DFT results

monoclinic CoMnO4 (No. 12) | r2SCAN+U+rVV10 | bulk-to-shear modulus ratio 1.67 | longitudinal sound velocity 5.34 km/s | shear wave velocity 3.08 km/s | average speed of sound 3.42 km/s | Debye temperature (ΘD) 470 K | glass limit of κ_lat 1.4 W m⁻¹ K⁻¹
tetragonal CaCrNiP2 (No. 119) | r²SCAN | unscreened free-carrier plasma energy ħω_p 2.85 eV | minimum Drude plasma frequency over polarization directions 2.78 eV | position of the lowest plasmon resonance 17.93 eV | αs (opaque sample) 55 % | light transmittance τv of a 10 nm layer 32 % | hyperbolic bandwidth 0.00 eV
rhombohedral MnIn3O6 (No. 148) | r2SCAN+U | elastic tensor component C11 246 GPa | elastic tensor component C12 106 GPa | elastic tensor component C13 135 GPa | elastic tensor component C33 255 GPa | elastic tensor component C44 69.8 GPa | elastic tensor component C14 -9.8 GPa
hexagonal CaPdGe (No. 189) | r²SCAN | unscreened free-carrier plasma energy ħω_p 4.06 eV | minimum Drude plasma frequency over polarization directions 3.60 eV | position of the lowest plasmon resonance 13.47 eV | localised surface plasmon Q factor (−ε1/ε2) for 633 nm light 0.18 | αs (opaque sample) 42 % | light transmittance τv of a 10 nm layer 31 %
Cs2Tb6N2Te7 (C2/m) | r2SCAN+rVV10 | mh* (∥ b) 0.15 mₑ | valence-band hole effective mass at an angle of 18° to the reciprocal axis c* 0.85 mₑ | valence-band hole effective mass at an angle of 18° to a 1.5 mₑ
monoclinic NbWTe4 (No. 8) | r2SCAN+rVV10 | 400–700 nm absorption cross section per volume of a sphere in water in the small-particle limit 9.5 μm²/μm³ | 700–1350 nm absorption cross section per volume of a sphere in water in the small-particle limit 6.0 μm²/μm³
orthorhombic CsYAuTe3 (No. 63) | r2SCAN+rVV10 | λ at the reflectance dip 690 nm | R at the reflectance dip 14 %
trigonal NaCuZrCl6 (No. 163) | HSE06 | calculated minimum direct band gap 2.72 eV | calculated band gap with SOC 2.68 eV
hexagonal ordered YTe0.25Se0.75 (No. 194) | r2SCAN+rVV10 | elastic tensor component C11 112 GPa | elastic tensor component C12 62.7 GPa | elastic tensor component C13 66.7 GPa | elastic tensor component C33 117 GPa | elastic tensor component C44 68.1 GPa
Zn3Cr4(PO4)6 (P-1) | r2SCAN+U | elastic tensor component C45 0.0 GPa | elastic tensor component C46 1.2 GPa | elastic tensor component C56 1.0 GPa
triclinic CoP2O7 (No. 2) | r2SCAN+U | modulus of rigidity 51.6 GPa | modulus of elasticity in tension 127 GPa | Poisson's coefficient ν 0.24 | ρ 3.41 g cm⁻³ | bulk modulus under hydrostatic loading 74.4 GPa | universal anisotropy 1.8
monoclinic Rb3Y2ZrS6 (No. 12) | r2SCAN+rVV10 | intraband plasma frequency 1.97 eV | Fermi velocity vF (rms) 3.10 ×10⁵ m/s | product of electrical resistivity ρ and carrier mean free path λ 41.8 ×10⁻¹⁶ Ω m² | lowest free-carrier plasma energy 1.26 eV | maximum plasma frequency 2.25 eV | ρ0λ along the best axis 32.6 ×10⁻¹⁶ Ω m²
orthorhombic C6H4B2O4 (No. 61) | r2SCAN+SOC | r2SCAN-calculated gap including spin-orbit effects 4.01 eV
tetragonal FeNi2Cu (No. 139) | r²SCAN | L* value 85 | color coordinate a* 1 | b* coordinate in CIELAB colour space 0.00 | CIELAB chroma C* 1
hexagonal SrPdBi (No. 187) | r2SCAN+rVV10 | hyperbolic bandwidth 0.02 eV | average imaginary part of the interband relative permittivity (800–2500 nm) 9.3
hexagonal La2IrGe3 (No. 191) | r²SCAN | number of electrons in occupied 4s states per Ge atom 1.3 | occupied Ge 4s band center relative to the Fermi level -8.99 eV | number of electrons in occupied 4p states per Ge atom 2.8 | occupied Ge 4p band center relative to the Fermi level -3.09 eV